1. dehydrated amorphous SiO₂ surface exposing strained silicon atoms and bearing 1.4 free OH groups per square nanometer, C atom (bonded to 2 H, O and C) of intact adsorbed EtOH, at a coverage of 0.69/nm²: PBEsol ΔSCF on r²SCAN+rVV10 geometries (remark: not checked against measurements; one small patch, and a learned potential made the glass; the surface is metastable, as it has a lower form) core-level C 1s binding-energy shift (relative to C bonded to 2 H, O and C in gaseous EtOH) 1.14 eV
2. clean Ru(0001) surface, C atom (in C4H10NSi; bonded to 2 H, N and C; one of 2 alike) of reacted SiH3(NEt2) (split into C4H10NSi (on Ru) and 3 × H (on Ru)), at a coverage of 0.99/nm²: RPBE ΔSCF on r²SCAN+rVV10 geometries (remark: not checked against measurements; other products may be lower) core-level C 1s binding-energy shift (relative to C bonded to 2 H, N and C in gaseous SiH3(NEt2), after adding the adsorbate-free surface's work function) -1.10 eV
3. bare Mo(110), C atom (bonded to 2 H and 2 C) of intact adsorbed Si(nPr)Cl3, coverage 0.89 per nm²: PBEsol ΔSCF on r²SCAN+rVV10 geometries (remark: not checked against measurements; at best metastable, as a reacted form is lower) core-level C 1s binding-energy shift (relative to C bonded to 2 H and 2 C in gaseous Si(nPr)Cl3, after adding the adsorbate-free surface's work function) -1.06 eV
4. amorphous Al₂O₃ bearing 7.2 fluorine atoms per square nanometer, C atom (bonded to H and 2 C; one of 3 alike) of intact adsorbed pyridine, at a coverage of 0.90/nm²: HSE06 ΔSCF on r²SCAN+rVV10 geometries (remark: not checked against measurements; one small patch, and a learned potential made the glass; the surface is metastable, as it has a lower form) core-level C 1s binding-energy shift (relative to C bonded to H and 2 C in gaseous pyridine, 1.39 and 1.39 Å from its heavy neighbours) 1.37 eV